Compound; Symmetry; Method; Bulk modulus B [GPa]
BeGaB (beryllium gallium boride); F-43m; vdW-DF2; 122